Within r2SCAN, Sc3Ir4In (R-3m) is found to have an interband imaginary permittivity ε″ at 0.5 eV of 119, an interband imaginary permittivity ε″ at 0.75 eV of 92, an interband imaginary permittivity ε″ at 1 eV of 68, an interband imaginary permittivity ε″ at 1.25 eV of 42, an interband imaginary permittivity ε″ at 1.5 eV of 22 and an interband imaginary permittivity ε″ at 2 eV of 15.
Ba3SrTe2O9 (P-3m1) was studied in r2SCAN, where its interband imaginary permittivity ε″ at 0.5 eV equals 9.0, its interband imaginary permittivity ε″ at 0.75 eV equals 6.7, its interband imaginary permittivity ε″ at 1 eV equals 6.6, its interband imaginary permittivity ε″ at 1.25 eV equals 6.3, its interband imaginary permittivity ε″ at 1.5 eV equals 4.3 and its interband imaginary permittivity ε″ at 2 eV equals 1.4.
Within r2SCAN, LaAu4Cd2 (I4/mmm) is found to have an interband imaginary permittivity ε″ at 3 eV of 11 and an interband imaginary permittivity ε″ at 5 eV of 5.3.
Within r2SCAN, Sc3Cu2Ga2 (Immm) is found to have an interband imaginary permittivity ε″ at 3 eV of 8.4 and an interband imaginary permittivity ε″ at 5 eV of 8.5.
Within r2SCAN, Sc2Pd3In2 (R-3m) is found to have an interband imaginary permittivity ε″ at 0.5 eV of 53, an interband imaginary permittivity ε″ at 0.75 eV of 40, an interband imaginary permittivity ε″ at 1 eV of 34, an interband imaginary permittivity ε″ at 1.25 eV of 26, an interband imaginary permittivity ε″ at 1.5 eV of 22 and an interband imaginary permittivity ε″ at 2 eV of 17.
CoPtAl2 (P4/mmm) was studied in r2SCAN, where its interband imaginary permittivity ε″ at 0.5 eV equals 22, its interband imaginary permittivity ε″ at 0.75 eV equals 18, its interband imaginary permittivity ε″ at 1 eV equals 16, its interband imaginary permittivity ε″ at 1.25 eV equals 10, its interband imaginary permittivity ε″ at 1.5 eV equals 8.4 and its interband imaginary permittivity ε″ at 2 eV equals 9.1.
TiVMo14 (Cmmm) was studied in r2SCAN, where its interband imaginary permittivity ε″ at 0.5 eV equals 53, its interband imaginary permittivity ε″ at 0.75 eV equals 34, its interband imaginary permittivity ε″ at 1 eV equals 36, its interband imaginary permittivity ε″ at 1.25 eV equals 37, its interband imaginary permittivity ε″ at 1.5 eV equals 34 and its interband imaginary permittivity ε″ at 2 eV equals 29.
Within r2SCAN+rVV10, Y5Si2Sb2 (Cmce) is found to have an interband imaginary permittivity ε″ at 3 eV of 9.9 and an interband imaginary permittivity ε″ at 5 eV of 9.6.
WMn2B4 (Immm) was studied in r2SCAN, where its interband imaginary permittivity ε″ at 0.5 eV equals 50, its interband imaginary permittivity ε″ at 0.75 eV equals 41, its interband imaginary permittivity ε″ at 1 eV equals 36, its interband imaginary permittivity ε″ at 1.25 eV equals 31, its interband imaginary permittivity ε″ at 1.5 eV equals 27 and its interband imaginary permittivity ε″ at 2 eV equals 22.
Sr2CdZn4Sn3 (P-4m2) was studied in r2SCAN, where its interband imaginary permittivity ε″ at 0.5 eV equals 19, its interband imaginary permittivity ε″ at 0.75 eV equals 13, its interband imaginary permittivity ε″ at 1 eV equals 20, its interband imaginary permittivity ε″ at 1.25 eV equals 19, its interband imaginary permittivity ε″ at 1.5 eV equals 19 and its interband imaginary permittivity ε″ at 2 eV equals 27.
NbPtCu (P-6m2) was studied in r2SCAN, where its interband imaginary permittivity ε″ at 0.5 eV equals 43, its interband imaginary permittivity ε″ at 0.75 eV equals 21, its interband imaginary permittivity ε″ at 1 eV equals 19, its interband imaginary permittivity ε″ at 1.25 eV equals 21, its interband imaginary permittivity ε″ at 1.5 eV equals 23 and its interband imaginary permittivity ε″ at 2 eV equals 18.
PuCoBC (P4/nmm) was studied in r2SCAN, where its interband imaginary permittivity ε″ at 0.5 eV equals 49, its interband imaginary permittivity ε″ at 0.75 eV equals 37, its interband imaginary permittivity ε″ at 1 eV equals 33, its interband imaginary permittivity ε″ at 1.25 eV equals 30, its interband imaginary permittivity ε″ at 1.5 eV equals 27 and its interband imaginary permittivity ε″ at 2 eV equals 21.
La2PtSn3 (Pmm2) was studied in r2SCAN, where its interband imaginary permittivity ε″ at 0.5 eV equals 44, its interband imaginary permittivity ε″ at 0.75 eV equals 36, its interband imaginary permittivity ε″ at 1 eV equals 30, its interband imaginary permittivity ε″ at 1.25 eV equals 31, its interband imaginary permittivity ε″ at 1.5 eV equals 24 and its interband imaginary permittivity ε″ at 2 eV equals 19.
Within r2SCAN, Hf3Ni2Cu (Cmmm) is found to have an interband imaginary permittivity ε″ at 0.5 eV of 80, an interband imaginary permittivity ε″ at 0.75 eV of 52, an interband imaginary permittivity ε″ at 1 eV of 28, an interband imaginary permittivity ε″ at 1.25 eV of 18, an interband imaginary permittivity ε″ at 1.5 eV of 13 and an interband imaginary permittivity ε″ at 2 eV of 10.
Within r2SCAN, Sr2ScPd3As4 (P-4m2) is found to have an interband imaginary permittivity ε″ at 0.5 eV of 39, an interband imaginary permittivity ε″ at 0.75 eV of 19, an interband imaginary permittivity ε″ at 1 eV of 10, an interband imaginary permittivity ε″ at 1.25 eV of 8.9, an interband imaginary permittivity ε″ at 1.5 eV of 7.3 and an interband imaginary permittivity ε″ at 2 eV of 8.9.
Within r2SCAN+rVV10, Au2Sb3 (R-3m) is found to have an interband imaginary permittivity ε″ at 0.5 eV of 144, an interband imaginary permittivity ε″ at 0.75 eV of 80, an interband imaginary permittivity ε″ at 1 eV of 58, an interband imaginary permittivity ε″ at 1.25 eV of 47, an interband imaginary permittivity ε″ at 1.5 eV of 43 and an interband imaginary permittivity ε″ at 2 eV of 21.